Calculated properties

1. methylated amorphous SiO2 as a model for SiOCH, with 2.8 Si–CH3 nm⁻² and 1.4 OH nm⁻², reaction [C8H18O3P]* + Ru(tmm)(CO)3 → [C8H18O3P]Ru(tmm)(CO)2* + CO (Ru(tmm)(CO)3 = tricarbonyl(trimethylenemethane)ruthenium) at a full inhibitor layer of octylphosphonic acid (bound by OctPO3H2 + OH* → PC8H18O3* + H2O; 0.7 per nm²), supercell area of 1.45 nm²: optB88-vdW//r2SCAN+rVV10 (remark: not checked against measurements; one patch of a glass that a learned potential made; the separated products may be too high; the slab may have a lower form) reaction energy (from the separated reactants to the separated products) 1.08 eV
2. Me-amd* + SiH3* formation from SiH3N(C(CH3)(NCH3))(CH3)* on a (10-11)-oriented Ru surface, Me-amd: N,N'-dimethylacetamidinate: harmonic transition-state theory on r2SCAN+rVV10//rev-vdW-DF2 (remark: the same calculation in rev-vdW-DF2 missed its lab check on barriers; it probably has a faster way to split; only an estimate, as no saddle converged; a reactant or product has no intact minimum) log10 of the backward rate constant in s⁻¹ (300 °C, per site at unit coverages) -26.8
3. hydroxylated wurtzite ZnO(0001), with 5.6 bridging OH per nm², surface O atom (bonded to 2 H and Zn; donating an H bond to O, donating an H bond to S; 0.6 Å above the adsorbate-free surface's top heavy atom) beside reacted EtSH (split into C2H5S (on Zn) and H (on O)), coverage 0.92 per nm²: r2SCAN on r2SCAN+rVV10 geometries (remark: the slab has an unscreened polarization field; other products may be lower) Bader charge of O (ground state) -1.34 e, Bader charge of O (with the core hole, counting its charge) -0.87 e
4. low-density a-InGaZnO4 (ρ = 4.75 g/cm³), Zn atom (bonded to 4 O; 3.47 Å from the defect) at an O vacancy holding two H (charge 0; as two H on metals; the missing O was bonded to 2 In, 1 Ga and 1 Zn; nearest metals Zn at 2.0 Å, Ga at 2.4 Å, In at 2.5 Å, In at 2.5 Å and Ga at 3.3 Å): LAK on r2SCAN geometries (remark: such values missed their lab check; a learned potential made the glass) quadrupole coupling C_Q of ⁶⁷Zn -18.3 MHz
5. H-terminated Si(110) (one H per top-layer Si atom), SiCl4 adsorbed, supercell area of 1.25 nm²: transition-state theory on optB88-vdW//r2SCAN+rVV10 (remark: not checked against measurements) log10 of the rate constant of molecular desorption in s⁻¹ (150 °C) 11.9, log10 of the rate constant of molecular desorption in s⁻¹ (250 °C) 12.6, log10 of the rate constant of molecular desorption in s⁻¹ (350 °C) 13.1
6. one added water molecule (whole or as two hydroxyls) in amorphous In-Zn oxide (In:Zn = 1:3), at a site beside a void where it rests at charge 0 as two hydroxyls, with O bonded to Zn at 2.00 Å, Zn at 2.02 Å, Zn at 2.04 Å, and O bonded to In at 2.16 Å, Zn at 2.21 Å, Zn at 2.26 Å: DFT-r2SCAN (remark: a learned potential made the glass; not checked against measurements, and a related check on crystals missed; one site in one model) energy as two hydroxyls less that as the whole molecule -0.52 eV
7. single gas-phase pair of neutral Al and Se atoms, pair energy minus the sum of the isolated-atom energies, lowest state found: scalar-relativistic CCSD(T) (remark: not checked against measurements) interaction energy (0.2 Å apart) 8430.2 eV, interaction energy (0.25 Å apart) 5281.8 eV, interaction energy (0.3 Å apart) 3448.9 eV, interaction energy (0.35 Å apart) 2334.2 eV, interaction energy (0.4 Å apart) 1642.4 eV, interaction energy (0.45 Å apart) 1198.9 eV
8. amorphous oxide of In and Zn in the atomic ratio 2:1, In atom (bonded to 5 O; 2.97 Å from the defect) at interstitial H (charge -1; as H on metal; nearest metals Zn at 1.6 Å, Zn at 1.7 Å, In at 3.0 Å, Zn at 3.3 Å and In at 3.4 Å): DFT-r2SCAN (remark: not checked against measurements; a learned potential made the glass; usually not the lowest form at this charge; without the cell's charged background, about 0.2 eV higher per unit of positive charge; with the core hole its sign may differ) initial-state In 1s binding-energy shift (relative to its element's mean in the defect-free film) -0.13 eV, initial-state In 1s binding-energy shift (relative to the same atom without the defect) 0.01 eV
9. clean RuAl(110), C atom (in C2H5S; bonded to 3 H and C) of reacted EtSH (split into C2H5S (on Ru) and H (on Ru)), adsorbate coverage of 1.00 per nm²: PBEsol ΔSCF on r2SCAN+rVV10 geometries (remark: not checked against measurements; other products may be lower) core-level C 1s binding-energy shift (relative to C bonded to 3 H and C in gaseous EtSH, after adding the adsorbate-free surface's work function) -1.36 eV
10. nitrogen vacancy (V_N) in the vicinity of the Al2SiO5/GaN(0001) interface, 1.5 Å into the GaN from interface 1, the Ga face, (0001), of GaN against Al2SiO5, total charge +1, reaction: the N vacancy + H2 → 2 H on its cations: r2SCAN + harmonic transition-state theory (remark: one path at one site in one model; only H's modes are counted; no tunnelling; not checked against measurements) kinetic isotope effect on the forward rate, hydrogen over deuterium (at 125 °C) 2.9, kinetic isotope effect on the forward rate, hydrogen over deuterium (at 400 °C) 2.2, kinetic isotope effect on the reverse rate, hydrogen over deuterium (at 125 °C) 1.5, kinetic isotope effect on the reverse rate, hydrogen over deuterium (at 400 °C) 1.4
11. Si3N4 (amorphous), reaction Si-N + HF → Si-F + H-N of one molecule with one Si-N bond, in the transition state of attack at Si bonded to 4 N, leaving N bonded to 3 Si at 113° and 121° to the reacting bond, a single 1.66 Å bond selected for low TS energy: r2SCAN+rVV10 (remark: a learned potential made the glass; the attacked bond doesn't fully break) Bader charge of the attacked Si 3.09 e, Bader charge of the leaving N -2.28 e, Bader charge of the molecule's F -0.82 e, Bader charge of the transferred H 0.68 e
12. substitutional nitrogen impurity (N_O) in amorphous In-Ga-Zn-O of composition In:Ga:Zn = 3:2:1, E_F = E_CBM, chemical potentials from ½N2 and ½O2, O site with bonds of 1.91 Å to Ga, 2.17 and 2.21 Å to In and 2.24 Å to Zn before substitution: HISS (remark: a learned potential made the glass; not checked against measurements, and a related check on crystals missed; one site in one model) formation energy (charge +1) 6.41 eV, formation energy (charge -1) 3.42 eV